First-principles data

| compound | symmetry | method | remark | result |
|---|---|---|---|---|
| UBaO2F4 | C2/m | an independent-particle absorption spectrum (r²SCAN, shifted to HSE06's gap) | by direct transitions alone, 1.26 eV above the indirect gap | E(α = 1 μm⁻¹) 6.14 eV |
| Ti2BiNaO6 | R3 | HSE06 | - | formation enthalpy -2.49 eV per atom |
| Sc2O2S | P6_3/mmc | mBJ | - | calculated difference between the lowest direct gap and the fundamental band gap in mBJ 0.52 eV |
| NbTaRb2O6 | R3m | HSE06 | - | calculated E_gap 3.91 eV |
| Sn3CuMgP5 | C2 | r²SCAN+rVV10 | - | net spin moment 0.00 μ_B/atom |
| Tl4Pd4Ca3 | I-43m | r2SCAN | - | average volume per atom 25.2 Å3/atom |
| SbTeCl | P3m1 | r²SCAN+rVV10 | - | net spin moment 0.00 μ_B/atom |
| ScTc | Pm-3m | r2SCAN | - | formation enthalpy -0.01 eV per atom |